DFT results

Q: What does M06-SX give for Au2In3Sb (P-4m2)?
A: The density of states N(E) averaged over approximately E_F ± 0.4 eV is 0.277 states/eV per atom.

Q: What does HSE06 give for Ba₃ZrCr₂O₉ (P3̄m1)?
A: The density of states N(E) averaged over approximately E_F ± 0.4 eV is 0.013 states/eV per atom and the maximum local spin moment is 1.827 μB.

Task: estimate the r²SCAN result for an Y substitutional on Pd in delafossite PdCoO₂ (R3̄m) (1 out of 7).
Answer: density of states N(E) averaged over approximately E_F ± 0.4 eV 0.222 states/eV per atom

Q: What does r²SCAN give for Ge substituting for O in rutile VO2 (P42/mnm) (1 in 16)?
A: The density of states N(E) averaged over approximately E_F ± 0.4 eV is 0.302 states/eV per atom, the near-E_F spin polarization is 99.96 %, the cell spin magnetic moment is 12 μB and the maximum local spin moment is 1.427 μB.

Q: What does HSE06 give for a Sc substitutional on U in uranium dialuminide (Fd3̄m) (1 out of 8) (remark: doubtful: the cells may be in different spin or electronic states, so their differences needn't come from the stated change)?
A: The density of states N(E) averaged over approximately E_F ± 0.4 eV is 0.550 states/eV per atom, the near-E_F spin polarization is 17.78 %, the cell spin magnetic moment is 20.3 μB and the maximum local spin moment is 2.553 μB.

Task: estimate the r²SCAN result for a neutral vacant Ru site in TaMn₄Ru (F4̄3m) (24-atom supercell) (remark: doubtful: the average over energy may be far from the value at the Fermi level itself, and can even change the other way).
Answer: density of states N(E) averaged over approximately E_F ± 0.4 eV 1.200 states/eV per atom

Task: estimate the r2SCAN+SOC result for Hf₅Fe₂Au (I4/mcm).
Answer: density of states N(E) averaged over approximately E_F ± 0.4 eV 0.803 states/eV per atom

Task: estimate the HISS result for a Pd substitutional on Pt (site 1 of 3) in Pt₅Ni₃Cu₈ (C2/m) (1 out of 15).
Answer: density of states N(E) averaged over approximately E_F ± 0.4 eV 0.321 states/eV per atom

Q: What does LDA give for Mn substituting for Sn (site 1 of 2) in SnGe (P-4m2) (1 in 16)?
A: The density of states N(E) averaged over approximately E_F ± 0.4 eV is 0.185 states/eV per atom, the near-E_F spin polarization is 14.43 %, the cell spin magnetic moment is 3.765 μB and the maximum local spin moment is 3.969 μB.

Task: estimate the BEEF-vdW result for a Sb substitutional on Sn (site 4 of 6) in Sn₆Ge₅Si (P3m1) (1 out of 24).
Answer: density of states N(E) averaged over approximately E_F ± 0.4 eV 0.203 states/eV per atom

Task: estimate the GGA-PBEsol result for a W substitutional on Mo in Ba₂YMoO₆ (Fm3̄m) (1 out of 4).
Answer: density of states N(E) averaged over approximately E_F ± 0.4 eV 0.344 states/eV per atom

Task: estimate the optB88-vdW result for a neutral Ge-on-Bi antisite in GeBi2Se4 (R-3m) (under +0.8% of biaxial strain in the (0001) plane (on the ordered crystal's own axes), 28-atom cell).
Answer: density of states N(E) averaged over approximately E_F ± 0.4 eV 0.419 states/eV per atom

Task: estimate the HSEsol result for Ag substituting for Mg in Ca2MgZn3 (P63/mmc) (1 in 6).
Answer: density of states N(E) averaged over approximately E_F ± 0.4 eV 0.434 states/eV per atom

Task: estimate the r²SCAN result for BaMg2AgGa (I4mm).
Answer: density of states N(E) averaged over approximately E_F ± 0.4 eV 0.613 states/eV per atom

Q: What does MS-PBEl give for a neutral vacant Ca site (13-fold site) in Ca₂Pd₃Sn₂ (R3m) (28-atom supercell) (remark: doubtful: the cell, or its vacuum, may be too small for this result)?
A: The density of states N(E) averaged over approximately E_F ± 0.4 eV is 0.515 states/eV per atom.

Q: What does GGA-PBEsol give for a neutral Zn antisite on the Pd site in YPd₄Zn₈ (C2/m) (26-atom supercell)?
A: The density of states N(E) averaged over approximately E_F ± 0.4 eV is 0.434 states/eV per atom.